{"formula": "hydroxylated monoclinic ZrO2(-111), with 4.5 bridging OH per nm², carrying the product of Ru(chd)(CO)3 → Ru(chd)(CO)2* + CO", "case": "reaction Ru(chd)(CO)2* + H2 → RuH(CO)2(chd·H)*, 1.33 nm² cell", "xc": "optB88-vdW//r2SCAN+rVV10", "remark": "not checked against measurements; other bonds change too; the path runs on past a lower product; the reference surface relaxed to a lower form", "ΔE_rxn (separated reactants → adsorbed products) [eV]": 0.67}
{"formula": "Si0.5Ge0.5(100) with Si–Ge dimers each carrying OH on the Si and H on the Ge, the OH alternating sides along the row", "case": "reaction O-[C3H9Si]* + Hf(NMe2)4 → O-Hf(NMe2)3* + [C3H9Si]NMe2 (Hf(NMe2)4 = tetrakis(dimethylamido)hafnium) at a full inhibitor layer of (dimethylamino)trimethylsilane (bound by SiMe3(NMe2) + H* → SiC3H9* + C2H7N; 3.3 per nm²), 1.22 nm² periodic slab, gas held at 10 Pa", "xc": "transition-state theory on rev-vdW-DF2//r2SCAN+rVV10", "remark": "not checked against measurements; from a constrained structure, not a true saddle; one random arrangement of the alloy; with estimated vibrations", "Arrhenius activation energy for reaction from the adsorbed state (250 °C) [eV]": 3.40, "log10 of the rate constant from the adsorbed state in s⁻¹ at 250 °C": -24.0, "log10 of the reaction probability per impingement at T = 250 °C": -39.2}
{"formula": "unpassivated (010)-oriented NiSi (Pnma axes, with b the smallest lattice constant)", "case": "bis(ethylcyclopentadienyl)ruthenium adsorbed, in-plane cell area 1.13 nm²", "xc": "r2SCAN+rVV10", "remark": "crowded by its periodic images; the adsorbed molecule has a nearly broken bond; the slab has a lower form", "μ_cell(after adsorption) − μ_cell(before adsorption), positive for the positive end outward [e Å]": 0.94, "adsorption-induced change in work function, ΔW [eV]": -1.49, "zero-point vibrational energy correction to E_ads [eV]": -0.06, "harmonic-limit adsorption entropy at 250 °C, 1 bar [J/(mol K)]": -204}
{"formula": "bare W(110)", "case": "reaction [C6H6N]* + HfCpCl3 → Cl* + [C6H6N]Hf(C5H5)Cl2* (HfCpCl3 = trichloro(cyclopentadienyl)hafnium) at a full inhibitor layer of aniline (bound by aniline → C6H6N* + ½ H2; 2.7 per nm²), 1.48 nm² cell", "xc": "rev-vdW-DF2//r2SCAN+rVV10", "remark": "not checked against measurements; an unconfirmed saddle", "energy of the transition state with respect to the separated reactants [eV]": -0.30, "activation energy E_a referenced to the adsorbed state [eV]": 0.36}
{"formula": "Cu2O(100) with 5.6 bridging OH per nm² (a model of copper's native oxide)", "case": "reaction HfCl4 → HfCl4* (between the inhibitors) at a full inhibitor layer of 3-hexyne (bound by hexyne + H* → C6H11*; 2.8 per nm²), 1.43 nm² cell, gas at 10 Pa", "xc": "transition-state theory on HSE06-D3(BJ)//r2SCAN+rVV10", "remark": "not checked against measurements; a lower path may exist; from a constrained structure, not a true saddle; the top may be a constrained point on the way into the layer; with estimated vibrations", "base-10 logarithm of the per-site net rate in s⁻¹ at 150 °C, assuming no competing reactions": -2.7, "base-10 logarithm of the per-site net rate in s⁻¹ at 250 °C, assuming no competing reactions": -0.2, "base-10 logarithm of the per-site net rate in s⁻¹ at 350 °C, assuming no competing reactions": -0.1}
{"formula": "(-111) facet of monoclinic HfO2 bearing 2.3 terminal and 6.9 bridging chlorine atoms per square nanometer", "case": "(cyclopentadienyl)tris(dimethylamido)hafnium adsorbed, 1.31 nm² periodic slab, gas held at 10 Pa", "xc": "transition-state theory on HSE06-D3(BJ)//r2SCAN+rVV10", "remark": "not checked against measurements; includes the strain of a crowded layer", "log₁₀ of the equilibrium fractional surface coverage of the undissociated molecule at 250 °C, reactions excluded": -7.0}
{"formula": "Mo(110) surface covered by half a monolayer of oxygen on triply coordinated sites in a (2×1) pattern", "case": "reaction [C4H9S]* + Ru(tmm)(CO)3 → [C4H9S]Ru(tmm)(CO)2* + CO (Ru(tmm)(CO)3 = tricarbonyl(trimethylenemethane)ruthenium) at a full inhibitor layer of butanethiol (bound by BuSH → C4H9S* + ½ H2; 5.0 per nm²), less one molecule per cell,, 1.82 nm² periodic slab, gas held at 10 Pa", "xc": "transition-state theory on optB88-vdW//r2SCAN+rVV10", "remark": "not checked against measurements; a higher saddle may lie on the way; an unconfirmed saddle; the reference layer relaxed to a lower form; with estimated vibrations", "Arrhenius activation energy for reaction from the adsorbed state (250 °C) [eV]": 2.13, "log10 of the rate constant from the adsorbed state in s⁻¹ at 250 °C": -8.0, "base-10 logarithm of the reverse rate coefficient in s⁻¹ at 250 °C": 9.2, "log10 of the reaction probability per impingement at T = 250 °C": -20.6}
{"formula": "a-SiO2 with an OH site density of 4.1 sites/nm²", "case": "reaction O-[C3H9Si]* + Co(iPr-amd)2 → O-Co(iPr-amd)* + [C3H9Si]iPr-amd (Co(iPr-amd)2 = bis(N,N'-diisopropylacetamidinato)cobalt) at a full inhibitor layer of (dimethylamino)trimethylsilane (bound by SiMe3(NMe2) + H* → SiC3H9* + C2H7N; 2.8 per nm²), less one molecule per cell,, 1.45 nm² periodic slab, gas held at 10 Pa", "xc": "transition-state theory on HSE06-D3(BJ)//r2SCAN+rVV10", "remark": "not checked against measurements; a higher saddle may lie on the way; an unconfirmed saddle; one patch of a glass that a learned potential made; the separated products may be too high; the slab has a lower form; with estimated vibrations", "base-10 logarithm of the per-site net rate in s⁻¹ at 150 °C, assuming no competing reactions": -38.6, "base-10 logarithm of the per-site net rate in s⁻¹ at 250 °C, assuming no competing reactions": -32.2, "base-10 logarithm of the per-site net rate in s⁻¹ at 350 °C, assuming no competing reactions": -27.8}
{"formula": "NH2/H-terminated Si(100)-(2×1) (one of each per dimer, all NH2 on the same side of the dimer row)", "case": "tricarbonyl(trimethylenemethane)ruthenium adsorbed, in-plane cell area 1.18 nm²", "xc": "transition-state theory on rev-vdW-DF2//r2SCAN+rVV10", "remark": "not checked against measurements", "log10 of the rate constant for non-dissociative desorption in s⁻¹ at 150 °C": 12.8}
{"formula": "OH-terminated disordered RuO2 layer on Ru(0001) at 3.8 OH/nm², modelling native ruthenium oxide", "case": "H2O adsorbed on a full inhibitor layer of butanethiol (bound by BuSH + OH* → C4H9S* + H2O; 3.8 per nm²), in-plane cell area 1.57 nm²", "xc": "optB88-vdW//r2SCAN+rVV10", "remark": "r2SCAN+rVV10 missed its lab check on layers' densities and losses; its electronic state is in doubt; one patch of a glass that a learned potential made", "molecular adsorption energy (negative if bound) [eV]": -0.77}
{"formula": "a-Al2O3 with an OH site density of 7.2 sites/nm²", "case": "reaction O-H* + RuO4 → O-RuO3(OH)*, in-plane cell area 1.11 nm²", "xc": "optB88-vdW//r2SCAN+rVV10", "remark": "not checked against measurements; one patch of a glass that a learned potential made; the slab has a lower form", "ΔE_rxn (separated reactants → adsorbed products) [eV]": -0.36}
{"formula": "bare Cu(111)", "case": "reaction Ta(NtBu)(NMe2)3 → Ta(NtBu)(NMe2)2* + NMe2* (Ta(NtBu)(NMe2)3 = (tert-butylimido)tris(dimethylamido)tantalum) at a full inhibitor layer of butanethiol (bound by BuSH → C4H9S* + ½ H2; 6.1 per nm²), less one molecule per cell,, 1.48 nm² cell, gas at 10 Pa", "xc": "transition-state theory on r2SCAN+rVV10", "remark": "not checked against measurements; a product has no bond to the surface, and might desorb; a surface atom is drawn up, over an unknown barrier; an inhibitor lifts off the surface, over an unknown barrier; an unconfirmed saddle; includes a rearrangement of the surface; the inhibitors move aside, over an unknown barrier; the product can fall back, so it assumes a further step that takes 1 s; with estimated vibrations", "base-10 logarithm of the per-site net rate in s⁻¹ at 150 °C, assuming no competing reactions": -37.8, "base-10 logarithm of the per-site net rate in s⁻¹ at 250 °C, assuming no competing reactions": -33.7, "base-10 logarithm of the per-site net rate in s⁻¹ at 350 °C, assuming no competing reactions": -30.8}
{"formula": "bare TiN(100)", "case": "MoCl5 adsorbed on a full inhibitor layer of ethanethiol (bound by EtSH → C2H5S* + ½ H2; 5.0 per nm²), 1.78 nm² cell", "xc": "rev-vdW-DF2//r2SCAN+rVV10", "remark": "not checked against measurements; its electronic state is in doubt; the adsorbed precursor is ionized, so this holds only at about one per cell", "molecular adsorption energy (negative if bound) [eV]": -0.77}
{"formula": "hexagonal La2O3(0001) surface with a hydroxyl density of 10.0 OH/nm²", "case": "reaction HfCl4 → HfCl3* + Cl* at a full inhibitor layer of butanethiol (bound by BuSH + OH* → C4H9S* + H2O; 5.8 per nm²), less one molecule per cell,, in-plane cell area 1.20 nm²", "xc": "optB88-vdW//r2SCAN+rVV10", "remark": "not checked against measurements; other bonds change too; the inhibitors move aside, over an unknown barrier; the slab has a lower form; the surface has many forms, and lower ones may exist", "ΔE_rxn (separated reactants → adsorbed products) [eV]": -1.47}
{"formula": "amorphous Ta2O5 with 4.7 OH per nm²", "case": "reaction C2H5O* + H2 → EtOH + H* at a full inhibitor layer of ethanol (bound by EtOH + OH* → C2H5O* + H2O; 4.7 per nm²), 1.27 nm² cell, gas at 10 Pa", "xc": "transition-state theory on rev-vdW-DF2//r2SCAN+rVV10", "remark": "r2SCAN+rVV10 missed its lab check on layers' densities and losses; a higher saddle may lie on the way; an unconfirmed saddle; one patch of a glass that a learned potential made; the slab has a lower form; with estimated vibrations", "Arrhenius activation energy for reaction from the adsorbed state (250 °C) [eV]": 1.17, "log10 of the rate constant from the adsorbed state in s⁻¹ at 250 °C": 0.4, "log10 of the reaction probability per impingement at T = 250 °C": -15.8}
{"formula": "ZnO(0001) (wurtzite, hydroxylated, bridging OH 5.6/nm²)", "case": "reaction O-[C3H9Si]* + Ru(EtCp)2 → O-Ru(EtCp)* + [C3H9Si]EtCp (Ru(EtCp)2 = bis(ethylcyclopentadienyl)ruthenium) at a full inhibitor layer of (dimethylamino)trimethylsilane (bound by SiMe3(NMe2) + H* → SiC3H9* + C2H7N; 2.8 per nm²), less one molecule per cell,, in-plane cell area 1.44 nm²", "xc": "r2SCAN+rVV10", "remark": "not checked against measurements; from a constrained structure, not a true saddle; the polar slab has an unscreened field", "energy of the transition state with respect to the separated reactants [eV]": 4.03, "activation energy E_a referenced to the adsorbed state [eV]": 5.07}
{"formula": "clean tungsten-terminated WC(0001)", "case": "reaction MoO2Cl2 → MoO2Cl* + Cl*, in-plane cell area 0.88 nm²", "xc": "RPBE//r2SCAN+rVV10", "remark": "not checked against measurements", "energy of the adsorbed products relative to the separated reactants, with surface annealing [eV]": -3.35}
{"formula": "w-CoO(0001) with a bridging OH density of 5.7 × 10¹⁴ cm⁻² (Co native oxide model)", "case": "reaction C4H9S* → C4H8 + SH* at a full inhibitor layer of butanethiol (bound by BuSH + OH* → C4H9S* + H2O; 5.7 per nm²), in-plane cell area 1.40 nm²", "xc": "transition-state theory on optB88-vdW//r2SCAN+rVV10", "remark": "r2SCAN+rVV10 missed its lab check on layers' densities and losses; a lower path may exist; a structure isn't fully relaxed; this method nearly closes the oxide's gap", "base-10 logarithm of the per-site net rate in s⁻¹ at 150 °C, assuming no competing reactions": -7.5, "base-10 logarithm of the per-site net rate in s⁻¹ at 250 °C, assuming no competing reactions": -3.5, "base-10 logarithm of the per-site net rate in s⁻¹ at 350 °C, assuming no competing reactions": -0.7, "base-10 logarithm of the per-site net rate in s⁻¹ at 450 °C, assuming no competing reactions": 1.3}
{"formula": "clean Ru(10-10) surface", "case": "reaction Ru(EtCp)2 → Ru(EtCp)* + EtCp* (Ru(EtCp)2 = bis(ethylcyclopentadienyl)ruthenium) at a full inhibitor layer of aniline (bound by aniline → C6H6N* + ½ H2; 3.3 per nm²), in-plane cell area 0.92 nm²", "xc": "optB88-vdW//r2SCAN+rVV10", "remark": "not checked against measurements; from a constrained structure, not a true saddle; its electronic state is in doubt; r2SCAN+rVV10's magnetism here may be an artefact; the inhibitors move aside, over an unknown barrier", "energy of the transition state with respect to the separated reactants [eV]": 4.55, "shift of the transition-state energy by the inhibitor, inhibited less uninhibited surface, each at its best site [eV]": 7.30}
{"formula": "β-Si3N4(0001) with 6.0 OH and 6.0 NH per nm², carrying the product of O-H* + Mo(PhEt)2 → O-Mo(PhEt)(PhEt·H)*", "case": "reaction Mo(PhEt)(PhEt·H)* + H2 → MoH(PhEt)* + PhEt·H2, 1.50 nm² periodic slab, gas held at 10 Pa", "xc": "transition-state theory on optB88-vdW//r2SCAN+rVV10", "remark": "not checked against measurements; a higher saddle may lie on the way; a lower path may exist; the reference surface relaxed to a lower form; the slab has a lower form; the surface rearranged as it relaxed; with estimated vibrations", "base-10 logarithm of the per-site net rate in s⁻¹ at 150 °C, assuming no competing reactions": -8.2, "base-10 logarithm of the per-site net rate in s⁻¹ at 250 °C, assuming no competing reactions": -6.0, "base-10 logarithm of the per-site net rate in s⁻¹ at 350 °C, assuming no competing reactions": -4.5, "base-10 logarithm of the per-site net rate in s⁻¹ at 450 °C, assuming no competing reactions": -3.5}
{"formula": "clean Rh(111) surface", "case": "reaction Hf(NMe2)4 → C8H23HfN4* + H* (by C-H scission; Hf(NMe2)4 = tetrakis(dimethylamido)hafnium) at a full inhibitor layer of aniline (bound by aniline → C6H6N* + ½ H2; 3.0 per nm²), in-plane cell area 0.99 nm²", "xc": "r2SCAN+rVV10", "remark": "not checked against measurements; r2SCAN+rVV10's magnetism here may be an artefact", "energy of the transition state with respect to the separated reactants [eV]": -0.04, "activation energy E_a referenced to the adsorbed state [eV]": 1.08, "shift of the transition-state energy by the inhibitor, inhibited less uninhibited surface, each at its best site [eV]": 3.60}
{"formula": "a-MoO3 surface (4.1 OH nm⁻²) representing the native oxide of molybdenum", "case": "reaction O-H* + Ru(EtCp)2 → O-Ru(EtCp)* + EtCpH (Ru(EtCp)2 = bis(ethylcyclopentadienyl)ruthenium) at a full inhibitor layer of bis(dimethylamino)dimethylsilane (bound by SiMe2(NMe2)2 + H* → SiC4H12N* + C2H7N; 2.0 per nm²), in-plane cell area 1.46 nm²", "xc": "optB88-vdW//r2SCAN+rVV10", "remark": "not checked against measurements; a spectator ligand has slipped on or left its metal; one patch of a glass that a learned potential made", "ΔE_rxn (separated reactants → adsorbed products) [eV]": 1.18}